Simulation summary

Crystal  Symmetry  Case  Method  Remark  Computed VBM–CBM gap [eV]
Ta$_{2}$WMo$_{2}$ intermetallic  I4mm, #107  -  WC  -  0.00
Sr$_{2}$TaNbF$_{14}$ (strontium tantalum niobium fluoride)  Pm, #6  (001) biaxial strain, ε = -0.75%  HSE  -  6.93
Cd$_{3}$In$_{2}$GaP$_{3}$Se$_{3}$  Cm, #8  external pressure of 1 GPa  HSE  -  1.49
Ga$_{2}$S$_{2}$Te  I4$_{1}$md, #109  uniaxially strained by +1.5% along [100]  HSE03  -  2.82
AlBN$_{2}$  Pmc2$_{1}$, #26  -  GLLB-SC  -  6.84
SrPt$_{2}$Zn$_{3}$ intermetallic  P6/mmm, #191  [11-20]–[1-100] shear strain: +1.12%  HSE  -  0.00
Bi2STeCl2  P3m1  -1% uniaxial strain along [0001]  HSE06+D3  -  1.61
Tl2Te  P-3m1  -  HSE  -  0.38
Tl2KGaF6  Fm-3m  -  DD-r²SCANH  -  7.66
Cu$_{3}$NbSe$_{2}$Te$_{2}$  Cmm2, #35  -  HSE  -  1.67
ZrSnSe$_{3}$Te  P3m1, #156  at the lattice parameters of ZrTiSe$_{3}$Te  HSE12  -  0.00
BaAgGe3  I4mm  -  HSE  -  0.00
MgAg$_{2}$SnS$_{4}$ (magnesium silver tin sulfide)  I-4, #82  -  DD-r²SCANH  -  2.41
VNi intermetallic  Cmmm, #65  -  HISS  doubtful: it relaxed to a cell whose proportions differ from the given one's by over 8%  0.00
Ca$_{3}$MgO (calcium magnesium oxide)  Pm-3m, #221  at the lattice parameters of Ba$_{3}$MgO  BLYP  -  0.00
RbKHgTe (rubidium potassium mercury telluride)  I-4m2, #119  -  r²SCAN+D4  -  2.27